Calculated properties

* Cs2PbF2Br4 [I4/mmm]: r2SCAN (remark: doubtful) hole mass (harmonic mean over directions) 1.105 m_e
* Cs2K2Mg4Sb3As [I4mm]: MVS hole mass (harmonic mean over directions) 0.615 m_e
* Li6TaBiO8 [Fmm2, No. 42], ε = -3% along [010], all other strain components zero: PBEsol (remark: doubtful) hole mass (harmonic mean over directions) 2.459 m_e
* Li3NbS3Se [R3m, No. 160]: LDA (remark: doubtful) hole mass (harmonic mean over directions) 1.787 m_e
* KNaSr2Cl6 [R3], +2.25% uniaxial strain along [11-20]: PBEsol+D3(BJ) (remark: doubtful) hole mass (harmonic mean over directions) 1.666 m_e
* Cu2AlGaSSe3 [P1]: WC hole mass (harmonic mean over directions) 0.291 m_e
* GeO2 (germanium dioxide) [Pbca, No. 61]: r2SCAN hole mass (harmonic mean over directions) 3.658 m_e
* GaAlPAs [P3m1, No. 156]: WC hole mass (harmonic mean over directions) 0.195 m_e